Calculated properties

compound; symmetry; method; theoretical band gap [eV]
PtGaAgZn; P4mm; HSE06; 0.00